Simulation summary

With HSE06 on r2SCAN geometries, we obtain for an In atom (bonded to 6 O; 2.59 Å from the defect) at interstitial H (charge -1; as a hydroxyl; nearest metals Ga at 2.4 Å, In at 2.6 Å, In at 2.6 Å, Zn at 3.0 Å and Ga at 3.2 Å) in amorphous InGaZnO4 (cooled at 270 K/ps) (remark: such values missed their lab check, which had only other elements; a learned potential made the glass; it may ionize in a larger cell; metals trap two of the electrons, and in HSE06 such forms are almost never as stable as charge +1; includes a lasting rearrangement of the glass) a quadrupole coupling C_Q of ¹¹⁵In of -197 MHz.